Simulation summary

Ge<sub>5</sub>PbSi<sub>3</sub>Zr in Imm2, orthorhombic by PBEsol → average DOS within approximately ±0.4 eV of the Fermi level 0.333 states/eV per atom
Mo3Sb7 in Im-3m, As substituting for Sb (4-fold site), 7.14% As by LDA (remark: doubtful) → average DOS within approximately ±0.4 eV of the Fermi level 0.727 states/eV per atom
As<sub>2</sub>In<sub>3</sub>N in P3m1, trigonal by PBE+D3 → average DOS within approximately ±0.4 eV of the Fermi level 0.120 states/eV per atom
InNbSe2Te2 in P2/m by PBE+D3(BJ) (remark: doubtful: the average over energy may be far from the value at the Fermi level itself, and can even change the other way) → average DOS within approximately ±0.4 eV of the Fermi level 0.445 states/eV per atom